First-principles data

We ran transition-state theory on r2SCAN+rVV10 (no better than guessing on published processes) on the initial uptake of tetrakis(tert-butoxo)hafnium with no inhibitor on bare NiAl(110) versus amorphous HfO2 with 6.7 OH per nm² (gas-phase precursor at a pressure of 10 Pa) (remark: this method missed its lab check on sticking probabilities; first steps on ideal surfaces, not a film's selectivity; one patch of a glass that a learned potential made; this approach missed its lab check on selectivity; uptake on NiAl(110) may be too high) and found that its log10(rate on NiAl(110) / rate on HfO2) at 150 °C is 0.0, its log10(rate on NiAl(110) / rate on HfO2) at 250 °C is -0.7 and its log10(rate on NiAl(110) / rate on HfO2) at 350 °C is -2.3.